{"formula": "La4InGa3", "sg": "R-3m", "case": "(11-20) surface, 13.3 Å film", "xc": "r2SCAN", "average nearest-neighbor distance ⟨d_NN⟩ [angstrom]": 3.221, "shortest interatomic distance [angstrom]": 3.171}
{"formula": "Ti2MnS6", "sg": "C2/m, No. 12", "xc": "r2SCAN", "remark": "doubtful: it includes the strain energy of another functional's geometry", "E_form [eV per atom]": -1.27}